monoclinic Ni4MnSi5Ge (Cm, #8) / DFT-HSE06 / N(E) within ~0.4 eV of E_F 0.258 states/eV per atom / degree of spin polarisation around E_F -14.91 % / largest single-site spin moment (m_max) 4.309 Bohr magnetons
cubic AgLaMg2 (F-43m, #216), neutral Mg monovacancy (next to 4 Ag and 4 Mg), 64-atom supercell / DFT-PBEsol / N(E) within ~0.4 eV of E_F 0.629 states/eV per atom